{"formula": "Ti2VFe", "sg": "P4/mmm", "case": "Ta substituting for V, 1 in 8", "xc": "HSE06", "substitution energy E_sub [eV]": -0.15}
{"formula": "orthorhombic Ti4Al3", "sg": "No. 65", "case": "zinc substituting for aluminum, 1-in-12 replacement", "xc": "AM05", "remark": "doubtful: it includes the strain energy of another functional's geometry", "substitution energy E_sub [eV]": 0.24}
{"formula": "Gd2ZnO4", "sg": "C2/m", "case": "Li substituting for Zn, 1 in 4", "xc": "r2SCAN", "substitution energy E_sub [eV]": 0.70}
{"formula": "CuAl2-type AgIn2", "case": "sodium substituting for indium, 1-in-16 replacement", "xc": "MS0", "remark": "doubtful: it includes the strain energy of another functional's geometry", "substitution energy E_sub [eV]": -0.39}
{"formula": "Pd5Cu2Sb", "sg": "Fmmm", "case": "Mn substituting for Cu, 1 in 8", "xc": "PET-OMat-S (machine-learned potential)", "substitution energy E_sub [eV]": -0.17}
{"formula": "Hg3Zn4Te7", "sg": "Cm", "case": "Al substituting for Zn (site 1 of 4), 1 in 12", "xc": "LDA", "remark": "doubtful: it includes the strain energy of another functional's geometry", "substitution energy E_sub [eV]": 0.67}
{"formula": "monoclinic Cu2Al2S3Te", "sg": "No. 5", "case": "arsenic substituting for tellurium, 1-in-4 replacement", "xc": "r2SCAN+D3(BJ)", "substitution energy E_sub [eV]": 0.78}
{"formula": "monoclinic Li2BaSiSSe3", "sg": "No. 8", "case": "chlorine substituting for selenium (site 1 of 2), 1-in-12 replacement", "xc": "HSE06", "substitution energy E_sub [eV]": 0.74}
{"formula": "tetragonal SrRu2SiP", "sg": "No. 107", "case": "manganese substituting for ruthenium, 1-in-10 replacement", "xc": "PET-OMat-S (machine-learned potential)", "substitution energy E_sub [eV]": 0.70}
{"formula": "N2H3I3", "sg": "P21/m", "case": "Ge substituting for N (4-fold site), 1 in 8", "xc": "LDA", "remark": "doubtful: it includes the strain energy of another functional's geometry", "substitution energy E_sub [eV]": -1.10}
{"formula": "Ba5CrN5", "sg": "C2/m", "case": "As substituting for N (site 1 of 3), 1 in 20", "xc": "r2SCAN", "substitution energy E_sub [eV]": -0.43}
{"formula": "B2 TiCo", "sg": "No. 221", "case": "scandium substituting for titanium, 1-in-16 replacement", "xc": "PET-OMat-S (machine-learned potential)", "substitution energy E_sub [eV]": 0.13}
{"formula": "Cu2ZnSnS4", "sg": "I-42m", "case": "Re substituting for Sn, 1 in 5", "xc": "mBEEF", "remark": "doubtful: it includes the strain energy of another functional's geometry", "substitution energy E_sub [eV]": 2.09}
{"formula": "La5Si3O", "sg": "P63/mcm", "case": "F substituting for O, 1 in 4", "xc": "vdW-DF-cx", "remark": "doubtful: it includes the strain energy of another functional's geometry", "substitution energy E_sub [eV]": 0.32}
{"formula": "hexagonal YPd3AuB", "sg": "No. 191", "case": "lutetium substituting for yttrium (18-fold site), 1-in-6 replacement", "xc": "HSE06", "remark": "doubtful: it includes the strain energy of another functional's geometry", "substitution energy E_sub [eV]": 0.14}
{"formula": "trigonal InSiTe3", "sg": "No. 162", "case": "tin substituting for indium, 1-in-6 replacement", "xc": "r2SCAN+D3(BJ)", "substitution energy E_sub [eV]": 0.65}
{"formula": "hexagonal Ba2Ga3Si", "sg": "No. 187", "case": "antimony substituting for silicon, 1-in-4 replacement", "xc": "PBEsol", "substitution energy E_sub [eV]": -0.51}
{"formula": "orthorhombic RbK2I3", "sg": "No. 71", "case": "barium substituting for potassium, 1-in-10 replacement", "xc": "HSE06", "remark": "doubtful", "substitution energy E_sub [eV]": 0.89}
{"formula": "AgFeS2", "sg": "I-42d", "case": "Pb substituting for Ag, 1 in 16", "xc": "r2SCAN", "substitution energy E_sub [eV]": 0.00}
{"formula": "rhombohedral InGeTe", "sg": "No. 166", "case": "tin substituting for indium, 1-in-8 replacement", "xc": "rev-vdW-DF2", "substitution energy E_sub [eV]": 0.77}
{"formula": "hexagonal BaCdOSe", "sg": "No. 186", "case": "copper substituting for cadmium, 1-in-8 replacement", "xc": "r2SCAN+D4", "substitution energy E_sub [eV]": 1.79}
{"formula": "BaHg2", "sg": "Imma", "case": "Zn substituting for Hg, 1 in 16", "xc": "LDA", "remark": "doubtful: it includes the strain energy of another functional's geometry", "substitution energy E_sub [eV]": 0.48}
{"formula": "anti-ThCr2Si2-type La2BiO2", "case": "hydrogen substituting for oxygen, 1-in-10 replacement", "xc": "HSE06", "substitution energy E_sub [eV]": 4.22}
{"formula": "ScPd6Sb", "sg": "P4/mmm", "case": "Ge substituting for Sb, 1 in 4", "xc": "PET-OMAD-S (machine-learned potential)", "substitution energy E_sub [eV]": 0.16}